Calculated properties

Zn0.5625Cd0.4375Se/MgSe on InP(001) was studied in HSE06 + spin-orbit coupling, where its electron barrier from the first layer into the second equals 0.884 eV, its hole barrier from the first layer into the second equals 0.864 eV, its calculated first layer's gap equals 1.78 eV and its calculated second layer's gap equals 3.52 eV.
Within HSE06 + spin-orbit coupling, the junction between germanium and SiGe (Ge fraction 0.0625) on Ge(110) is found to have an electron barrier from the first layer into the second of -0.424 eV, a hole barrier from the first layer into the second of 0.515 eV, a calculated first layer's gap of 0.716 eV and a calculated second layer's gap of 0.808 eV.
K0.5Na0.5TaO3/CaHfO3 on K0.5Na0.5TaO3(001) was studied in a dielectric-dependent hybrid + spin-orbit coupling (remark: this method failed a lab check: barrier for electrons), where its electron barrier from the first layer into the second equals 2.66 eV.
In0.1875Ga0.8125Sb/Al0.6875Ga0.3125As0.4375Sb0.5625 on GaSb(001) was studied in HSE06 + spin-orbit coupling, where its electron barrier from the first layer into the second equals 0.257 eV, its hole barrier from the first layer into the second equals 0.503 eV, its calculated first layer's gap equals 0.425 eV and its calculated second layer's gap equals 1.19 eV.
In0.1875Al0.1875Ga0.625N/In0.3125Ga0.6875N on ZnO(0001) was studied in HSE06 + spin-orbit coupling, where its electron barrier from the first layer into the second equals -0.535 eV, its calculated first layer's gap equals 2.85 eV and its calculated second layer's gap equals 1.98 eV.
Within HSE06 + spin-orbit coupling, the junction between InAsP (P fraction 0.5625) and InAlP (In fraction 0.9375) on InP(001) is found to have an electron barrier from the first layer into the second of 0.279 eV, a hole barrier from the first layer into the second of 0.308 eV, a calculated first layer's gap of 0.896 eV and a calculated second layer's gap of 1.48 eV.
Within HSE06 + spin-orbit coupling, the junction between In0.125Al0.6875Ga0.1875As0.875P0.125 and gallium arsenide on GaAs(001) is found to have an electron barrier from the first layer into the second of -0.211 eV, a hole barrier from the first layer into the second of -0.408 eV, a calculated first layer's gap of 1.92 eV and a calculated second layer's gap of 1.30 eV.
Within HSE06 + spin-orbit coupling, the junction between SiGe (Ge fraction 0.0625) and SiGe (Ge fraction 0.3125) on Si(001) is found to have an electron barrier from the first layer into the second of 0.0836 eV, a hole barrier from the first layer into the second of -0.261 eV, a calculated first layer's gap of 1.07 eV and a calculated second layer's gap of 0.896 eV.